formula & symmetry & case & theory & isomer shift (IS) at the Ru site relative to Ru metal [mm/s] & ruthenium nuclear quadrupole coupling e²Qq [mm/s] & principal EFG component V$_{zz}$ at the Ru site [×10²¹ V/m²] & EFG asymmetry parameter η at the Ru site \\
\hline
CaMgRu$_2$Ge$_2$ & P4mm, No. 99 & 99Ru Mössbauer spectrum & DFT-r2SCAN & -0.47 & 0.54 & 6.93 & 0.39 \\
Ba$_3$RuN$_3$ & P6$_3$/m, No. 176 & 99Ru Mössbauer spectrum & DFT-r2SCAN & 0.42 & 0.22 & 2.78 & 0.00 \\
Nb5RuIr4 & P4/mmm & 99Ru Mössbauer spectrum & DFT-r2SCAN & 0.11 & 0.62 & 8.04 & 0.00 \\
TiNiRuZn & Pmmm, No. 47 & 99Ru Mössbauer spectrum & DFT-r2SCAN & -0.20 & -0.78 & -10.0 & 0.70 \\
La3Ru2Cu2Ge4 & Immm & 99Ru Mössbauer spectrum & DFT-r2SCAN & -0.40 & 0.56 & 7.28 & 0.07 \\
Ho$_2$RuB$_6$ & Pbam, No. 55 & 99Ru Mössbauer spectrum & DFT-r2SCAN & -0.23 & -0.25 & -3.17 & 0.19 \\
CaRuSn$_4$ & I4/mcm, No. 140 & 99Ru Mössbauer spectrum & DFT-r2SCAN & -0.60 & -0.01 & -0.107 & 0.00 \\
Y$_3$Ru$_2$Ga$_3$ & Cmcm, No. 63 & 99Ru Mössbauer spectrum & DFT-r2SCAN & -0.30 & 0.38 & 4.94 & 0.12 \\
RuIr3Si2 & Pmc21 & 99Ru Mössbauer spectrum & DFT-r2SCAN & -0.48 & 0.19 & 2.45 & 0.62 \\
Ba$_3$YRu$_2$O$_9$ & P6$_3$/mmc, No. 194 & 99Ru Mössbauer spectrum & DFT-r2SCAN & -0.06 & -0.74 & -9.57 & 0.00 \\
TaNiRuPd & Pmmm, No. 47 & 99Ru Mössbauer spectrum & DFT-r2SCAN & -0.10 & -0.52 & -6.66 & 0.30 \\
Ta$_2$Ni$_2$Ru & P4/mbm, No. 127 & 99Ru Mössbauer spectrum & DFT-r2SCAN & -0.15 & 0.38 & 4.95 & 0.00 \\
Ta$_3$Ru$_4$Ga & P4/mmm, No. 123 & 99Ru Mössbauer spectrum & DFT-r2SCAN & -0.17 & 0.16 & 2.02 & 0.15 \\
ScRuSn$_2$ & I4/mmm, No. 139 & 99Ru Mössbauer spectrum & DFT-r2SCAN & -0.50 & 0.03 & 0.42 & 0.00 \\
La8RuIr5 & I-4 & 99Ru Mössbauer spectrum & DFT-r2SCAN & 0.15 & -0.70 & -9.09 & 0.00 \\
VRuPd & Cmc2$_1$, No. 36 & 99Ru Mössbauer spectrum & DFT-r2SCAN & 0.00 & -0.09 & -1.18 & 0.04 \\